| Crystal | Symmetry | System | Theory | Surface energy [J/m2] |
|---|---|---|---|---|
| Zr₂Fe₃Pd | R3̄m, #166 | (112̄3) slab | r²SCAN | 2.18 |